| formula | symmetry | case | expt. | theory | remark | result |
|---|---|---|---|---|---|---|
| NbPt2Ni | I-4m2 | - | - | HSE06 | - | volume 14.4 Å³ per atom |
| As₂Ga₅P₂Sb | R3m | - | - | PET-MAD-S 1.6 (machine-learned potential) | - | frequency of the lowest Γ-point optical mode (negative values denote imaginary frequencies) 43.59 1/cm |
| Cd₂GaN₄P | Pmn2₁ | - | - | r2SCAN+rVV10 | doubtful: it includes the strain energy of another functional's geometry | E_f -0.40 eV atom⁻¹ |
| MoPt2-type Pt₂V | Immm | -1.5% biaxial strain in the (010) plane | - | r²SCAN | - | distance from V to its farthest first-shell neighbor 2.787 Å; strain component in the direction normal to (010) 1.758 % |
| In3Al2P5 | I-4m2 | - | - | r²SCAN | - | volume 23.5 Å³ per atom |
| MoNi₂ | Cmcm | - | - | HSE06 | - | calculated VBM–CBM gap 0.00 eV |
| F₂NbO₈TaZr₂ | P2 | - | - | PET-OMAD-S (machine-learned potential) | without LO-TO splitting | highest phonon wavenumber at q = 0 (without LO–TO splitting) 881 1/cm |
| C5P4 | R3c | at 1 GPa | - | r2SCAN+D3(BJ) | without LO-TO splitting | highest phonon wavenumber at q = 0 (without LO–TO splitting) 1558 1/cm |
| NaScCdCl6 | P3 | - | - | BLYP | without LO-TO splitting | highest phonon wavenumber at q = 0 (without LO–TO splitting) 281 1/cm |
| GePt₁₀Si | P-1 | - | - | PBEsol | doubtful: it relaxed to a cell whose proportions differ from the given one's by over 8% | E_f -0.22 eV atom⁻¹ |
| BaGa₂Si₂ | P-3m1 | - | - | PET-OMat-S (machine-learned potential) | - | E_f -0.20 eV atom⁻¹ |
| L12 FePd3 | Pm-3m | +4.5% biaxial strain in the (110) plane, other dimensions held | - | r²SCAN | - | average distance from each atom to its closest neighbor 2.730 Å; smallest first-neighbour distance of palladium 2.730 Å; distance from Pd to its farthest first-shell neighbor 2.852 Å |
| CoSi | Pnma | +0.5% uniaxial strain along [010] | - | SevenNet-0 (machine-learned potential) | - | frequency of the lowest Γ-point optical mode (negative values denote imaginary frequencies) 121.0 1/cm |
| CMo₂P | P6₃/mmc | - | - | LDA | - | N(E) within ~0.2 eV of EF 0.719 states/eV per atom |
| GaGeMn | P4/nmm | +1.5% shear strain between [110] and [001] | - | PBEsol+DMFT | - | maximum dynamically screened moment of a d shell in the paramagnetic state 2.422 Bohr magnetons; max. d-shell μ_inst 2.905 Bohr magnetons |
| LuTaO₄ (lutetium tantalate) | I4₁/a | - | - | PBEsol | without LO-TO splitting | highest phonon wavenumber at q = 0 (without LO–TO splitting) 797 1/cm |
| BaBi₂S₄ | Cmcm | - | - | DD-r2SCANH+SOC | - | calculated Eg (direct) 0.917 eV |
| LiNaTe₂Zn | P3m1 | - | - | PBEsol | - | Debye temperature ΘD from the average sound velocity 200.8 K |
| Hf₂PtSe₃Te₃ | Cm | - | - | r2SCAN+D3(BJ) | - | smallest first-neighbour distance of tellurium 2.695 Å; distance from Te to its farthest first-shell neighbor 2.949 Å |
| Al₄Po₂Se₃ | C2/m | - | - | PBEsol | without LO-TO splitting | highest phonon wavenumber at q = 0 (without LO–TO splitting) 306 1/cm |
| SnGe4 | R3m | +0.8% uniaxial strain along [0001] | - | PET-OMat-S (machine-learned potential) | without LO-TO splitting | highest phonon wavenumber at q = 0 (without LO–TO splitting) 262 1/cm |
| AuMoZr₂ | P4/mmm | - | - | r²SCAN | - | N(E) within ~0.2 eV of EF 0.751 states/eV per atom; Fermi velocity averaged over the Fermi surface 4.119 10⁵ m/s |
| TiPt6Si4 | P-6m2 | - | - | PET-OMat-S (machine-learned potential) | - | E_f -0.69 eV atom⁻¹ |
| KNbO3 | Amm2 | +3.38% shear strain between [001] and [100] | unstrained KNbO3 (perovskite, Amm2): static permittivity = 700 (298 K) | PBEsol | - | static dielectric constant 53.3 |
| MgTiZn₆ | P4/mmm | - | - | PBEsol | without LO-TO splitting | highest phonon wavenumber at q = 0 (without LO–TO splitting) 270 1/cm |
| Sn₅SrTe₆ | C2/m | - | - | PBEsol | - | volume 32.1 Å³ per atom |
| HfNSc₂Zn | P4/mmm | - | - | PBEsol | - | compression modulus 132 GPa |
| F₂O₂PY | P-4m2 | - | - | PBEsol | - | volume 12.2 Å³ per atom |
| GeSn6C | P3m1 | +2.4% biaxial strain in the (0001) plane, other dimensions held | - | LDA | - | N(E) within ~0.2 eV of EF 0.307 states/eV per atom |
| NiRu₂Sc₃ | Cmmm | - | - | PBEsol | - | bulk resistivity at room temperature 6.5 uOhm cm |
| YCuZnAl | R3m | - | - | MS2 | - | E_f -0.35 eV atom⁻¹ |
| LuGeNO2 | Imma | - | - | MACE-MPA-0+D3(BJ) (machine-learned potential) | - | E_f -2.02 eV atom⁻¹ |